Simulation summary

Compound	Symmetry	Case	Theory	Remark	Result
LaDyO2Cl2	Pmma	-	r2SCAN+rVV10	4f levels left out	calculated bandgap 4.83 eV
Mg9Zn2GaSe12	Cm	-	HSEsol	-	calculated E_gap with SO coupling 1.24 eV; density 3.75 g/cm³; energy relative to competing phases 75 meV per atom
CuMg6Ni11O18	P-1	-	r2SCAN+U	-	total magnetic moment per atom 0.03 Bohr magnetons per atom
CsYZnTe3	Cmcm	(100) surface, atoms: as cut	r2SCAN+rVV10	-	ionisation potential from a semi-local functional 4.40 eV; semilocal EA 2.79 eV
Pt2Sb3Te	P21	temperature: 1200	PET-MAD	-	CTE anisotropy Δα (max − min over a, b and c) between 300 K and 1200 K, from MD using a universal MLIP 0.5 ppm/°C
CuMg2AlTe4	Pc	(010) surface	r2SCAN+rVV10	-	surface formation energy 0.36 J/m^2
ordered Na1.5Li0.5W2MoSe4	P-1	-	r2SCANh	-	total magnetic moment per atom 0.00 Bohr magnetons per atom
CsLaMgTe3	Cmcm	Li-for-Mg substitution (LiMg)	DFT (r2SCAN)	-	acceptor-related photoluminescence bandwidth (room temperature) 0.44 eV
KNiBO3	P213	-	r2SCAN+U	-	density 3.30 g/cm³; energy relative to competing phases 70 meV per atom
Sc2RuSn	Fm-3m	-	DFT (r2SCAN)	-	enthalpy of formation -0.55 eV atom⁻¹
Tb4O4(O2)Cl2	C2/m	-	hybrid DFT (HSE06)	4f moments left out	total magnetic moment per atom 0.00 Bohr magnetons per atom
SnTeO4F2	P2/c	-	r2SCAN+rVV10	-	volume per atom 12.2 Å³/atom